Calculated properties

Crystal, Symmetry, System, Functional, Average nearest-neighbor distance [Å], Distance between the top and bottom atomic planes of the slab [Å], Shortest interatomic distance [Å]
F2 N2 Si1 Zr1, Fdd2, "(010) face, 9.8 Å film", PBEsol, 1.747, 10.01, 1.633